At the PET-MAD, in a cluster expansion on structures that the potential relaxed and DFT didn't level, HfN4TaTi2 in I4/mmm (pair: Hf Ta) shows an antisite concentration at 1000 K from a cluster expansion fitted to a machine-learned potential of 50 % and an ordering energy from an MLIP-based cluster expansion of -7 meV atom⁻¹.
According to PET-OMATPES, in a cluster expansion on structures that the potential relaxed and DFT didn't, KNa8O3S9V3 in P21 (pair: K Na) has an antisite concentration at 1000 K from a cluster expansion fitted to a machine-learned potential of 88.9 % and an ordering energy from an MLIP-based cluster expansion of -1 meV atom⁻¹.